crystal  system  theory  remark  result
tetragonal (P42/nmc) phase of Hf0.5Zr0.5O2 doped with Mg on 3.12% of cation sites, with 1.56% of the O sites vacant for charge compensation  clamped to the polar phase's (001) plane at +1% biaxial strain, in its own lowest orientation, one quasi-random Zr16Hf15MgO63 cell  r²SCAN+rVV10  the tetragonal cell is distorted, and is tetragonal only on average  mean Born effective charge of Mg 2.26 e; mean Born effective charge of Hf 5.21 e; mean Born effective charge of Zr 5.33 e; mean Born effective charge of O -2.63 e
polar orthorhombic (Pca21) HfO2 with Mg on 3.12% of the cation sites and compensating vacancies on 1.56% of the O sites  (001) film at -3% biaxial strain, one quasi-random Hf31MgO63 cell  r²SCAN+rVV10  -  mean Born effective charge of Mg 2.25 e; mean Born effective charge of Hf 5.18 e; mean Born effective charge of O -2.58 e